otherwise Cl-passivated Ge(001)-2×1 surface, reaction AsH2C(CH3)3(g) → AsHC(CH3)3* + H* (dissociative adsorption) at the two atoms of one dimer (bare Ge and bare Ge), lateral cell area of 2.56 nm² | HSE06-D3(BJ)//r2SCAN+rVV10 (remark: not checked against measurements) | adsorption energy prior to reaction, negative for binding: -2.12 eV | reaction energy relative to the separated reactants: -2.07 eV
(101) face of α-cristobalite (SiO2) bearing 4.9 single silanols (≡Si–OH) per square nanometre, reaction In-O-H* + GaMe3 → In-O-GaMe2* + CH4 (next cycle's ligand exchange; following O-H* + InMe3 → O-InMe2* + CH4 and then O-InMe2* + H2O → O-InMe(OH)* + CH4 and then O-InMe(OH)* + H2O → O-In(OH)2* + CH4; the grafted In is bonded to one O and one OH of the surface), lateral cell size 1.63 nm² | HSE06-D3(BJ)//r2SCAN+rVV10 with a ωB97M-V cluster correction (remark: not checked against measurements; the starting surface has a lower form) | adsorption energy prior to reaction (negative values indicate binding): -0.99 eV | energy of reaction ΔEr (reactants and products both separated): -1.28 eV | energy change on going from infinitely separated reactants to surface-bound products, before any desorb: -1.48 eV | gaseous product desorption energy: 0.20 eV